| Crystal | Case | Method | Remark | Result |
|---|---|---|---|---|
| the reaction BF2* → BF* + F* on Ru(0001) | - | harmonic transition-state theory on RPBE//rev-vdW-DF2 | - | log10 of the forward rate coefficient in s⁻¹ at 200 °C 4.9; log10 of the forward rate coefficient in s⁻¹ at 300 °C 6.3; log10 of the forward rate coefficient in s⁻¹ at 400 °C 7.3; base-10 logarithm of the per-site reverse rate constant in s⁻¹ at 300 °C and unit coverages 8.3 |
| reaction Mo((CH3)3CN)2(N(CH3)2)2* → Mo(CH3C(CH2)(CH3)N)((CH3)3CN)(N(CH3)2)2* + H* on Mo(110) precovered with 3.4 N(CH3)2 per nm² | 1.75 nm² surface supercell | harmonic transition-state theory on RPBE//rev-vdW-DF2 | the layer rearranges into a higher form than its reference, and a lower one may exist; may be too fast, as any rise to the separated fragments isn't counted; the reactant is unbound in this method, so this means little | log10 of the forward rate coefficient in s⁻¹ at 200 °C -51.1; log10 of the forward rate coefficient in s⁻¹ at 300 °C -41.3; log10 of the forward rate coefficient in s⁻¹ at 400 °C -34.5 |
| the reaction CH2CH(CH)O* → CH2CHO* + CH* on Ir(111) | - | harmonic transition-state theory on RPBE//rev-vdW-DF2 | - | log10 of the forward rate coefficient in s⁻¹ at 200 °C 9.0; log10 of the forward rate coefficient in s⁻¹ at 300 °C 9.7; log10 of the forward rate coefficient in s⁻¹ at 400 °C 10.2; base-10 logarithm of the per-site reverse rate constant in s⁻¹ at 300 °C and unit coverages -0.7 |
| loss of one O atom from adsorbed RhO(CH2CHCHCH2) to the Rh(211) surface, leaving Rh(CH2CHCHCH2)* and O* | - | harmonic transition-state theory on RPBE//rev-vdW-DF2 | - | log10 of the forward rate coefficient in s⁻¹ at 200 °C 11.6; log10 of the forward rate coefficient in s⁻¹ at 300 °C 11.9; log10 of the forward rate coefficient in s⁻¹ at 400 °C 12.1; base-10 logarithm of the per-site reverse rate constant in s⁻¹ at 300 °C and unit coverages 7.1 |